Compound & Symmetry & Functional & Theoretical VBM–CBM gap [eV] \\
\hline
Sm-Sc-Pd compound SmSc2Pd3 & P4/mmm, #123 & PBEsol+SOC & 0.00 \\